Computed values

r2SCAN+U run on rhombohedral silver manganese oxide (Ag₄Mn₃O₈) [No. 155] finished: electron effective mass m* = 1.10 m_0
r2SCAN+rVV10 run on hexagonal rubidium potassium selenide (RbKSe₂) [No. 189] finished: electron effective mass m* = 0.38 m_0
r2SCAN+rVV10 run on C10H9ClN2O4 [P21] finished: electron effective mass m* = 27.00 m_0
r2SCAN+rVV10 run on orthorhombic Rb₄At₃Br [No. 65] finished: electron effective mass m* = 0.31 m_0
r2SCAN+U run on tetragonal CoPtTeO₆ [No. 102] finished: electron effective mass m* = 0.60 m_0
r2SCAN+U run on triclinic actinium iron neptunium oxide (Ac₂FeNpO₈) [No. 2] finished: electron effective mass m* = 28.00 m_0
r2SCAN+U run on monoclinic WP₄O₁₂ [No. 15] finished: electron effective mass m* = 15.00 m_0
r²SCAN run on K2Sm2IrO7 [R-3c] finished: electron effective mass m* = 4.80 m_0
r²SCAN run on monoclinic sodium yttrium oxide (NaYO₂) [No. 15] finished: electron effective mass m* = 0.84 m_0
r2SCAN+rVV10 run on monoclinic GaPSe₄ [No. 15] finished: electron effective mass m* = 0.64 m_0
r2SCAN+rVV10 run on monoclinic GaHCl₂ [No. 15] finished: electron effective mass m* = 1.50 m_0
r²SCAN run on orthorhombic InB₄O₇ [No. 31] finished: electron effective mass m* = 7.10 m_0
r²SCAN run on cubic cadmium zinc sulfide (Cd₃ZnS₄) [No. 215] finished: electron effective mass m* = 0.17 m_0
r²SCAN run on trigonal actinium magnesium technetium oxide (AcMgTcO₆) [No. 149] finished: electron effective mass m* = 1.30 m_0
r2SCAN+rVV10 run on monoclinic C₁₄H₁₅N₃O [No. 4] finished: electron effective mass m* = 1.60 m_0
r2SCAN+rVV10 run on triclinic silver mercury fluoride (Ag₂HgF₆) [No. 2] finished: electron effective mass m* = 3.40 m_0
r2SCAN+U run on Rb2UCl5F [Cm] finished: electron effective mass m* = 22.00 m_0
r2SCAN+rVV10 run on monoclinic C₄H₄N₆O₂ [No. 14] finished: electron effective mass m* = 2.80 m_0
r²SCAN run on zircon-type ScAsO₄ finished: electron effective mass m* = 0.60 m_0
r2SCAN+rVV10 run on triclinic lithium bromide (LiBr₇) [No. 2] finished: electron effective mass m* = 0.30 m_0
r2SCAN+U run on tetragonal strontium manganese iron oxide (Sr₃MnFeO₇) [No. 107] finished: electron effective mass m* = 1.10 m_0
r²SCAN run on orthorhombic lithium actinium silver oxide (LiAc₄AgO₈) [No. 65] finished: electron effective mass m* = 1.20 m_0
r2SCAN+U run on orthorhombic cesium nickel scandium fluoride (CsNiScF₆) [No. 74] finished: electron effective mass m* = 29.00 m_0
r2SCAN+rVV10 run on monoclinic rubidium bismuth neptunium sulfide (Rb₃Bi₂NpS₆) [No. 12] finished: electron effective mass m* = 0.84 m_0
r2SCAN+rVV10 run on monoclinic GeH₃SCl₃ [No. 8] finished: electron effective mass m* = 0.65 m_0
r²SCAN run on orthorhombic La₅Ge₃N₉ [No. 41] finished: electron effective mass m* = 2.10 m_0
r2SCAN+U+rVV10 run on trigonal rubidium cadmium chromium bromide (RbCdCrBr₆) [No. 149] finished: electron effective mass m* = 8.50 m_0
r2SCAN+rVV10 run on orthorhombic SrAgScTe₂Se [No. 63] finished: electron effective mass m* = 0.69 m_0
r2SCAN+rVV10 run on rhombohedral calcium plutonium iodide (CaPuI₆) [No. 148] finished: electron effective mass m* = 5.80 m_0
r²SCAN run on rhombohedral K₅HF₄ [No. 166] finished: electron effective mass m* = 0.56 m_0
r²SCAN run on orthorhombic Sc₂SeS₂ [No. 71] finished: electron effective mass m* = 0.54 m_0
r2SCAN+rVV10 run on monoclinic Sn₃S₂I₂ [No. 12] finished: electron effective mass m* = 0.27 m_0